{"formula": "magnesium lanthanum scandium oxide (MgLaScO4)", "sg": "P4/nmm", "case": "2/2 SL", "xc": "GGA-PBEsol", "me* [m_e]": 0.73}
{"formula": "ordered Ta0.5Nb0.5C", "sg": "Pmma", "xc": "GGA-PBE", "formation enthalpy [eV/atom]": -0.53}
{"formula": "titanium diselenide", "case": "2D sheet, bilayer, parallel stacking, Se over Se", "xc": "rev-vdW-DF2", "work function φ [eV]": 5.52}
{"formula": "lanthanum yttrium bromide (LaYBr6)", "sg": "P-6", "xc": "GGA-PBEsol", "mass per unit volume [g/cc]": 5.071, "average nearest-neighbor distance ⟨dNN⟩ [Å]": 2.981, "lattice parameter along the a axis [Å]": 7.929, "c [Å]": 4.254, "average bond length from Br to its 3 closest atoms [Å]": 3.037}
{"formula": "gallium(II) sulfide", "case": "2D sheet, bilayer, 0° twist, S at the hollow site", "xc": "PBE+D3", "EA [eV]": 3.63}
{"formula": "tungsten mononitride", "sg": "P63/mmc", "xc": "PET-OMat-S (machine-learned potential)", "formation enthalpy [eV/atom]": -0.28, "measured": "WN (δ, WC-type, P-6m2): formation enthalpy = -24.5 kJ/mol (298 K)"}
{"formula": "cadmium manganese nickel oxide (Cd2MnNiO4)", "sg": "P3m1", "case": "2/2 SL", "xc": "GGA-PBE", "remark": "not the ground state; doubtful: it includes the strain energy of another functional's geometry", "formation enthalpy [eV/atom]": -0.86}
{"formula": "palladium nickel telluride (PdNiTe4)", "sg": "P2/m", "xc": "GGA-PBEsol", "N(E) within ~0.4 eV of EF [states/eV per atom]": 0.508}
{"formula": "Ge2Sb2S5", "case": "2D sheet, bilayer, parallel stacking, S over Sb", "xc": "rev-vdW-DF2", "EA [eV]": 5.08}
{"formula": "scandium indium oxide (ScInO3)", "sg": "P-3m1", "case": "2/2 SL", "xc": "GGA-PBEsol", "mass per unit volume [g/cc]": 5.929, "average nearest-neighbor distance ⟨dNN⟩ [Å]": 2.125, "lattice parameter along the a axis [Å]": 3.376, "c [Å]": 11.79, "average bond length from Sc to its 7 closest atoms [Å]": 2.232, "average bond length from In to its 7 closest atoms [Å]": 2.284}
{"formula": "Ga3AlN2SbP", "sg": "Pm", "case": "2/2 SL", "xc": "r²SCAN", "N(E) within ~0.4 eV of EF [states/eV per atom]": 0.135}
{"formula": "ZnCdTe2", "sg": "P3m1", "case": "1 + 1 superlattice", "xc": "GLLB-SC", "hole conductivity effective mass (directional harmonic mean) [m_e]": 0.220}
{"formula": "intermetallic LiMg", "sg": "P-3m1", "case": "2/2 SL", "xc": "GGA-PBE", "atomic volume [Å3/atom]": 21.4}
{"formula": "In6P5As", "sg": "Cm", "xc": "GGA-PBE", "atomic volume [Å3/atom]": 27.1}
{"formula": "molybdenum disulphide", "case": "2D sheet, bilayer, parallel stacking, S over S", "xc": "MACE-MPA-0+D3(BJ) (machine-learned potential)", "bilayer E_bind per unit area [J/m2]": 0.397}
{"formula": "intermetallic PtAu", "sg": "P4/mmm", "case": "3/3 SL", "xc": "GGA-PBE", "mass per unit volume [g/cc]": 19.43, "average nearest-neighbor distance ⟨dNN⟩ [Å]": 2.822, "lattice parameter along the a axis [Å]": 2.857, "c [Å]": 12.32, "average bond length from Pt to its 12 closest atoms [Å]": 2.833, "average bond length from Au to its 12 closest atoms [Å]": 2.912}
{"formula": "A-type yttria", "sg": "P-3m1", "xc": "GGA-PBE", "total (electronic + ionic) dielectric constant": 21.8, "measured": "Y2O3 (cubic, Ia-3): static permittivity = 15"}
{"formula": "ordered GaP0.5As0.5", "sg": "Cm", "xc": "GW (G0W0@PBE)", "computed Eg [eV]": 1.69, "measured": "GaP0.5As0.5 (alloy, F-43m): band gap = 2.05 eV"}
{"formula": "Ta4CN2", "sg": "I-4m2", "xc": "PET-OMat-S (machine-learned potential)", "elastic constant C44 [GPa]": 156.3, "largest normal-mode wavenumber at the simulation cell's Brillouin-zone center [cm^-1]": 677.4}
{"formula": "cadmium bromide", "case": "2D sheet, bilayer, 0° twist, Br over deeper-lying Br", "xc": "r2SCAN+D3(BJ)", "computed Eg^dir [eV]": 3.749}
{"formula": "VAsBr", "case": "2D sheet", "xc": "DFT-LDA", "remark": "doubtful", "work function φ [eV]": 4.37}
{"formula": "Al3Ga3P2As2Sb2", "sg": "Pm", "case": "1/1 SL", "xc": "HSE06@PBE", "computed Eg [eV]": 1.30}
{"formula": "TaCo2Al", "sg": "P4/mmm", "xc": "GGA-PBE", "formation enthalpy [eV/atom]": -0.39}
{"formula": "In2GaP2As", "sg": "Imm2", "xc": "HSE06@PBE", "computed Eg [eV]": 0.98}